Formula & System & Functional & Remark & Partial charge on bromine from Bader analysis [e] & Approximate partial atomic volume of bromine [Å3] & Change in supercell magnetic moment upon Br insertion [μ_B] & max. displacement u$_{max}$ of the host atoms (reached by N) [Å] \\
\hline
additional Br atom in a-Ti$_{42}$Si$_{8}$N$_{50}$ & in one cell, at the most stable site, with nearby atoms Ti 2.49, Ti 2.55, Ti 2.71, Ti 2.72, Si 2.75, N 2.78 Å away & r²SCAN & a most stable site has a host atom moved to another place, and a lower one may have been missed; a learned potential made the glass & -0.67 & 6.9 & -1.42 & 3.26 \\